Simulation summary

compound	case	method	Wiberg bond index of the Ga–P bond to the leaving group	central Ga atomic charge (IAO) [e]	q_IAO(leaving P) [e]	Wiberg bond order of the Ga–O bond being formed
first transition state for Ga–P bond cleavage in Ga(OH)2(H2O)-PH2 (GaP cluster model) by H3PO4 in water	1 further explicit water, etchant at 1 mol/L, a path on which the metal first binds the new group; at this point: Ga-O forms	ωB97M-V/SMD//B3LYP-D4	0.98	1.10	-0.17	0.16